Calculated properties

* Ba4ZnO [Immm], (130) facet: DFT (r2SCAN) workfunction 2.4 eV
* As2Te3 [P21/c]: hybrid DFT (HSE06) computed direct gap Eg^dir 1.29 eV [measured: band gap 1.0 eV]
* ordered In0.5GaAl0.5O3 [Cm]: DFT (r2SCAN) formation energy -2.3 eV atom⁻¹
* Ca2Sn [Pnma]: DFT (r2SCAN) κph,a (300 K, r2SCAN BTE) 1.29 W/(m K), lattice thermal conductivity along the b axis at room temperature (BTE, r2SCAN) 1.64 W/(m K), c-axis lattice thermal conductivity at room temperature from the Boltzmann transport equation with r2SCAN 1.42 W/(m K), thermal-conductivity-weighted median phonon mean free path at room temperature from r2SCAN BTE calculations 12.8 nm, κL (avg., isotopically pure, 300 K, r2SCAN-BTE) 1.47 W/(m K), four-phonon scattering fraction for heat-carrying modes at room temperature from the Boltzmann transport equation with r2SCAN 6.8 %
* ordered Ga0.75Al0.25N [Pmn21], temperature: 300, grain: 50: hybrid DFT (HSE06) highest principal lattice thermal conductivity at room temperature from the Peierls–Boltzmann equation with the HSE06 hybrid functional 138.61 W/(m K), orientation-averaged phonon thermal conductivity at room temperature excluding phonon-isotope scattering (BTE with the HSE06 hybrid functional) 145.60 W/(m K), HSE06-BTE ratio of four-phonon to total scattering for heat-conducting modes at room temperature 2.8 %, phonon mean-free-path at a normalised accumulated thermal conductivity of 0.5 at room temperature (Peierls–Boltzmann equation, HSE06) 677.6 nm, κph(300 K) along a from HSE06 Boltzmann transport calculations 135.30 W/(m K), κ_lat along the b axis at room temperature from the phonon Boltzmann equation in HSE06 133.32 W/(m K)
* La2CoGaO6 [R-3]: r2SCANh computed direct gap Eg^dir 2.98 eV, theoretical density 7.41 g/cm³, decomposition energy (negative if stable) -9 meV/atom
* AgInSeS [I212121]: DFT (r2SCAN) theoretical density 5.28 g/cm³, decomposition energy (negative if stable) 2 meV/atom, E_coh 3.24 eV atom⁻¹
* PbGa2O4 [Ama2]: Boltzmann equation in r2SCAN relative coherence contribution to the lattice thermal conductivity at room temperature (BTE, r2SCAN) 25.55 %, κL anisotropy (max/min) at room temperature from the r²SCAN phonon BTE 1.14, r2SCAN BTE phonon thermal conductivity κph in the direction of poorest heat conduction at room temperature 1.16 W/(m K), r2SCAN Boltzmann-equation mean phonon linewidth relative to frequency at room temperature 4.85 %, lattice thermal conductivity (κxx + κyy + κzz)/3 at room temperature in r2SCAN 1.22 W/(m K)